Simulation summary

r2SCAN run on wollastonite (monocalcium silicate) (No. 2) finished: density = 2.91 g/cm³, energy above competing phases = -28 meV/atom, cohesive energy = 6.33 eV/atom [lab value: density 2.9 g/cm³ (wollastonite 1A, X-ray density)]
r2SCAN run on Zr4In2N (I41/amd) finished: density = 7.38 g/cm³, energy above competing phases = 51 meV/atom, cohesive energy = 5.44 eV/atom, states at Fermi level = 0.42 per eV per atom
r2SCAN run on Cu3Au5 (No. 123) finished: density = 15.94 g/cm³, energy above competing phases = 0 meV/atom, cohesive energy = 3.65 eV/atom, states at Fermi level = 0.28 per eV per atom
r2SCAN+U run on Li4V5O10 (No. 1) finished: density = 4.11 g/cm³, energy above competing phases = 42 meV/atom
r2SCAN+rVV10 run on Cu2SnSe2S (No. 9) finished: density = 5.53 g/cm³, energy above competing phases = 34 meV/atom, cohesive energy = 3.72 eV/atom
r2SCAN run on LiNi3Ga (No. 62) finished: density = 7.53 g/cm³, energy above competing phases = 61 meV/atom, cohesive energy = 3.86 eV/atom, states at Fermi level = 0.58 per eV per atom
r2SCAN run on BaAl2O4 (Pnma) finished: density = 5.03 g/cm³, energy above competing phases = 318 meV/atom, cohesive energy = 5.95 eV/atom [lab value: BaAl2O4 (P63): density 3.99 g/cm³]
r2SCAN run on sodium orthotitanate (No. 2) finished: density = 2.72 g/cm³, energy above competing phases = -63 meV/atom, cohesive energy = 4.58 eV/atom
r2SCAN+U run on Y3MoO6 (No. 148) finished: density = 5.35 g/cm³, energy above competing phases = -6 meV/atom
r2SCAN run on Na2TiGeO5 (No. 129) finished: density = 3.61 g/cm³, energy above competing phases = -12 meV/atom, cohesive energy = 5.19 eV/atom [lab value: density 3.56 g/cm³ (single crystal, X-ray density, X-ray diffraction)]
r2SCAN run on Dy3Sb5O12 (No. 217) finished: density = 6.84 g/cm³, energy above competing phases = -45 meV/atom
r2SCAN run on TlBSe3 (Cc) finished: density = 5.97 g/cm³, energy above competing phases = 5 meV/atom, cohesive energy = 3.47 eV/atom
r2SCAN run on Cu16FeGa15Se24S8 (No. 1) finished: density = 5.29 g/cm³, energy above competing phases = 8 meV/atom, cohesive energy = 3.62 eV/atom, states at Fermi level = 0.00 per eV per atom
r2SCAN run on mullite-type Bi2Al4O9 finished: density = 6.21 g/cm³, energy above competing phases = -27 meV/atom, cohesive energy = 5.63 eV/atom [lab value: density 6.12 g/cm³]
r2SCAN run on HoPtSn (P-62m) finished: density = 12.42 g/cm³, energy above competing phases = -151 meV/atom, states at Fermi level = 0.29 per eV per atom
r2SCAN+U run on Ni16AlSn15O48 (R3) finished: density = 6.62 g/cm³, energy above competing phases = 66 meV/atom